As$_{4}$Ni$_{3}$PdSr$_{2}$ (space group P$\bar{4}$m2) | r2SCAN | wavelength (dip in reflectance) 440 nm | reflectance (dip in reflectance) 25 %
Rh$_{3}$Ta$_{4}$ (space group P6/mmm) | r2SCAN | wavelength (dip in reflectance) 440 nm | reflectance (dip in reflectance) 59 %